Computed values

Compound; Symmetry; Functional; Remark; Result
Sc(CN2)Cl; Pmma; HSE; -; theoretical min. direct gap 3.84 eV
AlNi6Ti; Fm-3m; r²SCAN; the magnetic order is undecided; "maximum local magnetic moment 0.16 Bohr magnetons; Js 0.09 T; magnitude of the spin polarization at the Fermi level 72 %; E(lowest non-FM order) − E(FM) 4 meV per magnetic atom"